| formula | symmetry | functional | transverse speed of sound in a polycrystal [km/s] | elastic Debye temperature [K] |
|---|---|---|---|---|
| As₂BePPb₂SbZn | P1 | PET-MAD-S 1.6 (machine-learned potential) | 2.110 | 237.3 |
| CuGaHg₂S₃Te | Cm | GGA-PBEsol | 1.781 | 207.9 |
| La3Y2Ta2O12 | Cm | SevenNet-l3i5 (machine-learned potential) | 2.856 | 386.8 |
| BiCsLi₄RbSb | Pmm2 | LDA | 1.695 | 181.9 |
| Al₆Ga₃Hf₂Zr | Fmmm | MACE-MPA-0 (machine-learned potential) | 3.455 | 441.7 |
| Pt₄S₄Si₃Sn | P1 | PET-MAD-S 1.6 (machine-learned potential) | 3.010 | 385.6 |
| NbV3Se10 | P1 | PET-OMat-S (machine-learned potential) | 2.104 | 248.8 |
| P₄SeTa₄Te₃ | C2 | PET-MAD-S 1.6 (machine-learned potential) | 2.733 | 335.7 |
| Ag₂Rb₂Se₄Ti | C222 | GGA-PBEsol | 1.625 | 178.0 |
| NiPtV₁₀ | P1̄ | GGA-PBEsol | 3.037 | 433.7 |
| GaPtRh₂ | Cmmm | GGA-PBEsol | 2.818 | 389.5 |
| CrV | Pm3̄m | PET-OMAD-S (machine-learned potential) | 2.258 | 334.2 |
| Ge₃Mg₄SiSr₄ | Pm | PET-OMAD-S (machine-learned potential) | 2.887 | 324.1 |
| Po3Se2S4 | P1 | rVV10 | 1.679 | 183.2 |
| SSe₇Sn₄ | R3m | GGA-PBEsol | 1.967 | 219.2 |
| TaAlSn | Imma | WC | 2.410 | 283.4 |
| CaMg₂S₂Se | Immm | PET-MAD-S 1.6 (machine-learned potential) | 3.782 | 454.8 |
| Ge₈Pb₃Si | P1 | PET-OMat-S (machine-learned potential) | 2.084 | 227.3 |
| Co₄Ge₄LuSr | Cmmm | PET-OMat-S (machine-learned potential) | 2.755 | 358.7 |
| GePbSiSn | I2₁2₁2₁ | PET-OMAD-S (machine-learned potential) | 1.869 | 203.2 |
| Cd₂Pb₂S₃Te | Pm | GGA-PBEsol | 1.163 | 127.0 |
| Ba₂CdSn₂Zn | C2/m | GGA-PBEsol | 2.027 | 211.3 |
| AuNi₅Sn₆ | R3̄ | PET-OMat-S (machine-learned potential) | 1.957 | 248.3 |
| Al₂As₄Ba₂Ca | C2/m | r²SCAN | 2.457 | 270.2 |